* (2×1)-reconstructed Si0.5Ge0.5(100) surface with each dimer atom terminated by one chlorine atom, etch step Cl2(g) → Cl (held as an anion, near the surface but with no covalent bond to it) + Cl (on the site's neighbour Ge and the site's own Si), with the surface's Ge-Si (the named bond) parted (the first reaction of Cl2 near the Si-Ge dimer bond of (*Ge)2(*GeCl)SiCl), near the site: one Ge that starts bonded to Cl at 2.16, Si at 2.40, Si at 2.41 and Si at 2.46 Å, 1.22 nm² cell: r2SCAN+rVV10 (remark: one random arrangement of the alloy; so low a frequency is only rough) ν_imag(TS) (lower bound) 82 cm-1
* α-cristobalite SiO2(101) with 4.9 single silanols per nm², reaction O-H* + Ta(OEt)5 → O-Ta(OEt)4* + EtOH (first ligand exchange), 1.63 nm² cell: r2SCAN+rVV10 (remark: so low a frequency is only rough) lower bound for the imaginary frequency ν‡ at the saddle point 123 cm-1